Simulation summary

Formula	Symmetry	Functional	Result
Li3MgAlTe2Se2	Pnma	r²SCAN+rVV10	net magnetic moment 0.00 μB/atom
θ-CuGa2	P4/mmm	r2SCAN	formation energy -0.08 eV/atom